{"formula": "GeSi2O6", "sg": "C222", "case": "+0.8% (010) biaxial strain", "xc": "PBEsol", "effective mass of electrons [m0]": 0.54}
{"formula": "Ga3AlN4", "sg": "Amm2", "case": "-1% uniaxial strain along [010]", "xc": "PBEsol", "effective mass of electrons [m0]": 0.20}
{"formula": "InSe", "case": "sheet, +0.75% biaxial strain in its plane", "xc": "PBE", "effective mass of electrons [m0]": 0.18}
{"formula": "Y2ScAlN4", "sg": "R3m", "xc": "r2SCAN+rVV10", "effective mass of electrons [m0]": 0.27}
{"formula": "NaLi2F3", "sg": "Immm", "xc": "PBE+D3(BJ)", "effective mass of electrons [m0]": 0.72}
{"formula": "Pb4Zn2SeTe5", "sg": "Pm", "case": "-0.8% biaxial strain in the (010) plane", "xc": "PBE", "remark": "doubtful", "effective mass of electrons [m0]": 0.39}
{"formula": "ordered W0.5Mo0.5S1.25Te0.75", "sg": "Cm", "case": "+1.5% biaxial strain in (010), no Poisson relaxation", "xc": "PBE+D3(BJ)", "remark": "doubtful", "effective mass of electrons [m0]": 0.69}
{"formula": "ordered Mg0.5Zn0.5O", "sg": "Pmn21", "case": "-2% (001) biaxial strain", "xc": "PBEsol", "effective mass of electrons [m0]": 0.27}
{"formula": "BaPbSn2O6", "sg": "I-42m", "case": "+3% biaxial strain in (001), no Poisson relaxation", "xc": "PBE", "effective mass of electrons [m0]": 0.61}
{"formula": "Ca2TiSnO6", "sg": "Amm2", "xc": "PBE", "effective mass of electrons [m0]": 1.12}
{"formula": "β-NaFeO2-type LiInSe2", "xc": "r2SCAN", "effective mass of electrons [m0]": 0.26}
{"formula": "Ba3P4", "sg": "Fdd2", "case": "at the lattice parameters of Sr3P4", "xc": "PBE", "remark": "doubtful: the gap is so narrow that the bands may be inverted", "effective mass of electrons [m0]": 0.35}
{"formula": "β-Si3N4", "case": "+3% (11-20) biaxial strain", "xc": "PBEsol", "effective mass of electrons [m0]": 0.50, "experiment": "Si3N4 (amorphous): electron mass 0.5 m_e (film, approximate value)"}
{"formula": "CsKH6SnO6", "sg": "R3", "case": "+3% biaxial strain in (0001), no Poisson relaxation", "xc": "GLLB-SC", "effective mass of electrons [m0]": 0.53}
{"formula": "Sc2InAl3Mg3O12", "sg": "Cm", "case": "+0.5% (001) biaxial strain", "xc": "r2SCAN", "effective mass of electrons [m0]": 0.43}
{"formula": "ZrSiO4", "sg": "I41/amd", "xc": "PBEsol", "effective mass of electrons [m0]": 3.07}
{"formula": "HfGeSi4N8", "sg": "R3m", "case": "-3% biaxial strain in the (10-10) plane", "xc": "GFN1-xTB (tight binding)", "remark": "doubtful", "effective mass of electrons [m0]": 2.21}
{"formula": "NiBi2HfO6", "sg": "R3", "xc": "r2SCAN", "effective mass of electrons [m0]": 0.78}
{"formula": "TlPbI3", "sg": "Cmcm", "case": "+3% shear deformation between [001] and [100]", "xc": "PBEsol", "effective mass of electrons [m0]": 0.35}
{"formula": "La2Zr2O7", "sg": "Fd-3m", "case": "-2.4% [001] uniaxial strain", "xc": "SCAN", "effective mass of electrons [m0]": 1.02}
{"formula": "YTeI", "case": "2D form", "xc": "WC+SOC", "effective mass of electrons [m0]": 0.61}
{"formula": "TiSO5", "sg": "Pnma", "xc": "PBEsol", "remark": "doubtful", "effective mass of electrons [m0]": 1.03}
{"formula": "monoclinic Ag2CO3", "case": "-1.6% [010] uniaxial strain", "xc": "WC", "effective mass of electrons [m0]": 0.80}
{"formula": "InGa4AlAs6", "sg": "R3", "xc": "r2SCAN+D4", "effective mass of electrons [m0]": 0.07}